Calculated properties

wurtzite InN; DFT-PBE; lowest optical-branch frequency at the BZ center (negative for an imaginary mode) 83.88 1/cm
rhombohedral NbTa4C5 (No. 166), uniaxial strain ∥ [0001]: -1%; AM05; mean atomic volume 10.9 Å3/atom